SbBiSeTe2, nanosheet, two layers, parallel, Te over Se | PBE+D3(BJ) | calculated minimum direct band gap: 0.492 eV
cubic aluminum nitride (F-43m, cubic) | PBE | orientationally averaged effective hole mass (harmonic average): 0.647 mₑ
tin disulfide, nanosheet, two layers, parallel, S over Sn | HSE06 | calculated minimum direct band gap: 2.429 eV
trigonal MoWSSe3 (P3m1, trigonal), 1 + 1 superlattice | PBE+D3(BJ) | average volume per atom: 19.1 Å³/atom